DFT results

* In$_{3}$Sc$_{5}$N$_{8}$ (Fmm2), neutral Sc vacancy defect (site 4 of 4), 32-atom supercell: PBEsol (remark: doubtful: the moment doesn't fit the electron count, so bands are partly filled on this k-mesh) net spin moment of the cell 1.488 μB, largest spin moment on one atom 0.162 μB
* La4InTe3 (I4/mmm), (100) surface, 9.6 Å film: HSE06 work function 3.07 eV
* BiInAu (C2/m): PBEsol density of states within about 0.4 eV of the Fermi level 0.373 states/eV per atom, shear modulus (Hill average) 14.70 GPa, Young's modulus (Hill average) 40.86 GPa, Poisson's ratio (Hill average) 0.390, longitudinal speed of sound in a polycrystal 2.696 km/s, transverse speed of sound in a polycrystal 1.145 km/s
* ZnAu$_{2}$PtSc$_{4}$ (R$\bar{3}$m), Ni atom occupying a Pt lattice site, 1 in every 4 substituted: LDA density of states within about 0.4 eV of the Fermi level 0.794 states/eV per atom
* MnMg$_{3}$O$_{4}$(100) surface (I4/mmm), film thickness 8.5 Å: SevenNet-0 (machine-learned potential) (remark: not the ground state) surface energy 0.69 J/m²
* Ta4Rh, (110) film, about 10 Å thick ({310} on the underlying cubic axes), with Ti for the outermost Ta: r2SCAN theoretical band gap 0.00 eV
* Al$_{4}$Pd$_{4}$Ca$_{3}$ (I$\bar{4}$2m), neutral Ca vacancy defect (site 2 of 2), 33-atom supercell: PBEsol density of states within about 0.4 eV of the Fermi level 0.479 states/eV per atom
* CdSbO$_{2}$Cl(110) surface (P2$_{1}$/m), film thickness 13.2 Å: LDA (remark: doubtful: it includes the strain energy of another functional's geometry) surface energy 0.57 J/m²